DFT results

r2SCAN+rVV10 predicts that Fr2Pd2AuAs2 (space group C2/m) has an E_f of -0.47 eV/atom.